DFT results

formula, space group, system, method, DP constant for holes [eV]
orthorhombic ZnAs, Pbca, "temperature: 900, bands: hse06, carriers: holes, doping: 19", "strained cells' levels (r2SCAN, without spin-orbit coupling)", 2.1
rhombohedral CdAlSbTe, R3m, -, "strained cells' levels (r2SCAN, without spin-orbit coupling)", 2.3
NaBiTeSe, F-43m, -, "strained cells' levels (r2SCAN, without spin-orbit coupling)", 0.8
cubic Cs2MgSnCl6, Fm-3m, "temperature: 600, bands: hse06, carriers: holes, doping: 19", "strained cells' levels (r2SCAN, without spin-orbit coupling)", 4.1
orthorhombic HgCd2ZnSb4, I212121, -, "strained cells' levels (r2SCAN, without spin-orbit coupling)", 2.3
AgCuZn2Au2Si2Te8, P-4, "temperature: 600, bands: hse06, carriers: holes, doping: 19", "strained cells' levels (r2SCAN, without spin-orbit coupling)", 2.4
B20 RuSi, -, -, "strained cells' levels (r2SCAN, without spin-orbit coupling)", 1.4
rhombohedral ScSbTe3, R3m, "temperature: 600, bands: hse06, carriers: holes, doping: 19", "strained cells' levels (r2SCAN, without spin-orbit coupling)", 4.7